Calculated properties

According to r2SCAN with HSE06 band edges, As at the Ge position (As_Ge) in Sr₃GeO₅ (P4/ncc, #130) has a transition level above valence band (+1/-1) of 3.16 eV and a transition level below conduction band (+1/-1) of 1.47 eV.

At the HSE06 hybrid DFT level, a vacancy–Nb defect pair (v_Sn–Nb_Sn) in rutile SnO₂ (remark: Nb_Sn–v_Sn(+1) can rearrange into a lower defect; the host may rearrange around Nb_Sn–v_Sn(+1); the host may rearrange around Nb_Sn–v_Sn(0); Nb_Sn–v_Sn can rearrange into a lower defect) shows a transition level above valence band (+1/0) of 1.32 eV and a transition level below conduction band (+1/0) of 1.52 eV.

According to r2SCAN+rVV10 with HSE06 band edges, a Hg antisite on the Te site (Hg_Te) in ordered Mg₀.₂₅Hg₀.₇₅Te (P-43m, #215) (Δμ at the growth limit of lowest defect ΔHf) has a formation energy with Fermi level in mid gap of 1.03 eV.

At the HSE06 hybrid DFT level, Sn₂CaF₆(011) surface (P-1, #2) (top layer SnF, then F, F and CaF, from the bulk band edges) shows an ionization energy of 6.87 eV.

According to r2SCAN meta-GGA, Ir₃Y₅(001) surface (P4/ncc, #130) (top layer half a layer of Y, then 4 Y) has a surface energy of 1.49 J/m2.

According to r2SCAN meta-GGA, RbBa₂N₁₅(10-2) surface (P2/c, #13) (top layer N, then RbN and, on the other side, top layer N, then N and Ba) has a mean surface energy of 0.25 J/m², a filled surface states above valence top of 0.21 eV and a mean tensile surface stress averaged over directions of 0.3 N/m.

At the r2SCAN with HSE06 band edges level, a Sr antisite on the Sc site (Sr_Sc) in ScSr₂SbO₆ (P2₁/c, #14) (remark: further charges may be stable) shows a transition level above valence band (0/-1) of 1.23 eV and a transition level below conduction band (0/-1) of 4.48 eV.

At the r2SCAN+rVV10 level, C₂H₆K₃O₈P(010) surface (P-1, #2) (top layer half a layer of K, then H, from the bulk band edges) shows an electron affinity of -0.65 eV.